Calculated properties

Compound, Space group, Theory, Result
CdSbP, I212121, DFT-PBEsol, lowest optical phonon frequency at Γ (imaginary shown as negative) 46.50 cm⁻¹
Fe7Pt, Im-3m, SevenNet-0 (machine-learned potential), mean atomic volume 12.5 A^3/atom
ZrTa3Si4Te4, I4mm, HSE12s, calculated bandgap 0.00 eV
Rb4Li2BiSb, Amm2, SevenNet-0+D3(BJ) (machine-learned potential), bulk modulus 13 GPa